DFT results

compound & space group & case & method & cell volume per atom [Å³/atom] \\
\hline
cubic SrHfSn₂O₆ & F4̄3m & - & HSE06 & 14 \\
monoclinic BeAs₂ & C2/c & at 16 GPa & r2SCAN & 16 \\